Simulation summary

Hf3S5Te (R3) | PBE+D3(BJ) | volume 23.3 Å³ per atom
TaNI (P3m1) | vdW-DF-cx | volume 19.1 Å³ per atom
Au2Cu3Al5 (C2/m) | DFT-PBE | volume 15.6 Å³ per atom
ordered Tm2Cd0.5Hg0.5S4 (F-43m) | DFT (LDA) | density 6.327 g/cm³ | mean distance to the nearest neighbour 2.551 Å | lattice constant a 10.93 Å | mean distance from Cd to its 4 nearest neighbours 2.502 Å | mean distance from Hg to its 4 nearest neighbours 2.517 Å